formula, symmetry, system, theory, remark, result
cubic GaAs, -, "S substitutional on As next to H at an interstitial site, minimum-energy configuration at every charge state", HSE, the pair may not be bound, transition level above the valence band top at a hydrostatic volume change of -1.5% (+2/0) 0.293 eV; transition level above the valence band top at a hydrostatic volume change of +1.5% (+2/0) 0.357 eV; transition level above the valence band top at -2% biaxial strain in the (001) plane in the most favourable orientation (+2/0) 0.203 eV; transition level above the valence band top at +2% biaxial strain in the (001) plane in the most favourable orientation (+2/0) 0.245 eV; transition level above the valence band top at -1% strain under uniaxial stress along [110] in the most favourable orientation (+2/0) 0.257 eV; transition level above the valence band top at +1% strain under uniaxial stress along [110] in the most favourable orientation (+2/0) 0.306 eV
Ta(CH3)2(NH)Cl2 adsorbate on an ε-TaN(10-11) slab with N termination, -, -, r²SCAN+rVV10//rev-vdW-DF2, "the same calculation in rev-vdW-DF2 missed its lab check; some starts fell apart, so it may be short-lived", "formation energy (against Ta(s), CH4(g), HCl(g), NH3(g) and H2(g)) -5.06 eV"
the reaction H2* → 2 H* on Al-terminated γ-TiAl(110) precovered with 11.0 Cl per nm², -, 1.37 nm² cell, optB88-vdW//rev-vdW-DF2, "the same calculation in rev-vdW-DF2 missed its lab check on clean surfaces' barriers; the layer has a lower arrangement that the search missed; the barrier may be too high, as the path starts above the reactants' lowest state; the surface itself rearranges; counts from the reactant's rearranged layer; the top may be too high, as its layer is in a higher form than the reactant's; may include a further rebuilding of the surface; the layer is metastable; the saddle is mainly another motion than the bond's breaking", energy of the transition state relative to the gas-phase reactant 1.69 eV
amorphous ternary oxide containing indium and gallium in a mole ratio of 1 to 2, -, "Ga atom (bonded to 4 O; 3.80 Å from the defect) at an O vacancy holding one H (charge +1; as H on metal; the missing O was bonded to 1 In and 2 Ga; nearest metals Ga at 1.7 Å, In at 2.0 Å, Ga at 2.6 Å, Ga at 3.3 Å and In at 3.4 Å)", HSE06 on r²SCAN geometries, such values missed their lab check; a learned potential made the glass, quadrupole coupling C_Q of ⁷¹Ga 9.8 MHz
Bi substituted at the Ru position in non-crystalline Ru50Ti50, -, unweighted average over sites, r²SCAN, not checked against measurements; a learned potential made the glass; sites were chosen for an easy hop of the host's atom, binding energy to a neighbouring Ru vacancy (positive if they attract) 0.67 eV
reaction MoF6(g) + 3/2 SiHCl3(g) + 3/2 H2(g) → Mo(s) + 3/2 SiF4(g) + 9/2 HCl(g), -, -, optB88-vdW//rev-vdW-DF2, "this method missed its lab check, putting depositions too far uphill", electronic reaction energy -2.42 eV; reaction free energy with each gas at 1 bar (200 °C) -3.71 eV; reaction free energy with each gas at 1 bar (300 °C) -3.97 eV; reaction free energy with each gas at 1 bar (400 °C) -4.24 eV
amorphous InGaZnO4 surface with 6.9 OH groups per square nanometer, -, "reaction O-H* + In(NMe2)3 → O-In(NMe2)2* + HNMe2 (first ligand exchange), 1.16 nm² supercell", transition-state theory on r²SCAN+rVV10, this method missed its lab check on barriers; a barrierless path may exist; a higher saddle may lie on the way; a lower path may exist; one patch of a glass that a learned potential made; the products lie above the transition state, "log10 of the rate constant of crossing the barrier in s⁻¹ (from the adsorbed state, 100 °C) 3.8; log10 of the rate constant of crossing the barrier in s⁻¹ (from the adsorbed state, 200 °C) 5.7; log10 of the rate constant of crossing the barrier in s⁻¹ (from the adsorbed state, 300 °C) 7.0; log10 of the rate constant of crossing the barrier in s⁻¹ (from the adsorbed state, 400 °C) 7.9"
uncovered Co(0001) surface, -, "reaction AlHMe2 → AlMe2* + H* (dissociative adsorption), 0.84 nm² surface cell", r²SCAN+rVV10, -, zero-point correction to the reaction energy (from the separated reactants to the product) 0.02 eV
a free-standing (001) film of 6 cation layers cut from polar orthorhombic (Pca21) Hf0.5Zr0.5O2, -, "polar axis c, Hf and Zr in alternate planes, 1×2 cell, with 2 × (OH⁻ added on the positive face and H⁺ added on the negative face), doped with 1 Mg for Hf and 1 O vacancy per 53 Å² cell, dopants in the middle layers", r²SCAN+rVV10, not checked against measurements; the doped film is only metastable; includes a rearrangement of a face; sensitive to the arrangement of H; its sign can depend on which middle layer the dopants took, change on doping in the vacuum-level step (polarization's positive face minus polarization's negative face) -0.37 eV
α-quartz SiO2, "P3221, No. 154", "N substitutional on O next to F at an interstitial site, M_tot = 1 μ_B at q = -1, M_tot = 0 μ_B at q = -2", r²SCAN, it has rearranged away from the named sites; the pair isn't bound at some charges; such values missed their lab check, "relaxation energy (charge -1, from the geometry of charge -2) 1.57 eV; relaxation energy (charge -2, from the geometry of charge -1) 2.38 eV"
zinc-blende InP, -, "Cr substitutional on In, charge state 0, 3 unpaired spins, defect concentration 1e20 cm⁻³", PBEsol (partly with r²SCAN force constants) + T-matrix and Boltzmann transport, "the same calculation in r2SCAN missed its lab check; leaves out scattering by the defect's spin or reorientation; rough, as its electronic state depends on the k-points; sensitive to a small gap between the defect's levels", reduction of the lattice thermal conductivity at 300 K 78 %; added thermal resistivity at 300 K 69 m K/kW
a single Ni adatom on Cu(111) under 3% of biaxial tension, -, -, r²SCAN+rVV10, this method missed its lab check on metal adatoms, adsorption energy from the free atom (negative if bound) -3.104 eV
an extra F atom in amorphous Cu50Ta50, -, "in one cell, at the most stable site, with nearby atoms Ta 2.14, Ta 2.17, Ta 2.24, Ta 2.53 Å away, without zero-point energy", r²SCAN, not checked against measurements; a learned potential made the glass, "solution energy at the most stable site (per atom, from F2 gas) -2.30 eV"
amorphous ternary oxide containing indium and gallium in a mole ratio of 1 to 1, -, "O atom (neighbours Ga at 1.83 Å (which has 4 O), Ga at 1.92 Å (4 O), Ga at 1.96 Å (3 O); 3.3 Å from the defect) at an O vacancy (charge 0; the missing O was bonded to 3 In and 1 Ga; nearest metals Ga at 1.6 Å, In at 2.1 Å, In at 2.6 Å, In at 2.6 Å and Ga at 3.6 Å), convolved with a 1 eV broadening function, energies calibrated on the observed peak of ZnO", r²SCAN with half a core hole, not checked against measurements; a learned potential made the glass, peak cross-section of the O K-edge absorption (the only peak) 1.21 Mb
fluorine-passivated β-Ga2O3(010) with 11.6 fluorine atoms per nm², -, "reaction Ga(THF)* + THF(g) → Ga(THF)2* at a top Ga atom (originally bonded to 3 F and 2 O), 1.37 nm² surface cell", rev-vdW-DF2//r²SCAN+rVV10, "not checked against measurements; a state may be metastable; the surface is metastable, as it has a lower form", reaction energy of the ligand's uptake -0.14 eV
amorphous ternary oxide containing indium and gallium in a mole ratio of 2 to 1, -, "In atom (bonded to 6 O; 2.77 Å from the defect) at interstitial H (charge -1; as a hydroxyl; nearest metals Ga at 2.3 Å, Ga at 2.4 Å, In at 2.6 Å, In at 2.8 Å and Ga at 3.0 Å)", LAK on r²SCAN geometries, "such values missed their lab check, which had only other elements; a learned potential made the glass; it may ionize in a larger cell; metals trap two of the electrons, and in HSE06 such forms are almost never as stable as charge +1; includes a lasting rearrangement of the glass", quadrupole coupling C_Q of ¹¹⁵In -211 MHz